DFT results

Within RPBE, Ta at the Rh(111)/β-Si3N4(0001) coincidence interface (A = 1.56 nm² per solute, coincidence lattice of 25:3 surface meshes, azimuthal rotation 30°, Si3N4 strained by 2% and 2%) (remark: the same calculation in r2SCAN missed its lab check; an idealized interface, with no sites tried inside the Si3N4; the fracture surfaces are metastable; includes a transfer of charge that parted faces wouldn't have) is found to have a Rice-Wang change in the work of separation per solute atom (negative if embrittling) (solute on the Si3N4 fracture surface) of 3.03 eV.
interstitial B at the Si-terminated CoSi2(111)/Ti(0001) coincidence interface (areal solute density 1/0.86 nm⁻², commensurate 7:12 surface cells, θ = 10.9°, ε(Ti) = -2.2%, -2.2%) was studied in PBEsol (remark: the same calculation in r2SCAN missed its lab check; an idealized interface, with no sites tried inside the Ti; the partner has distorted; it's nearly two separate defects in one place; the fracture surfaces are metastable; the interface was relaxed in a higher electronic state; on the faces it's nearly two separate defects; the conductor would break within itself first), where its Rice-Wang change in the work of separation per solute atom (negative if embrittling) (solute on the CoSi2 fracture surface) equals 1.05 eV.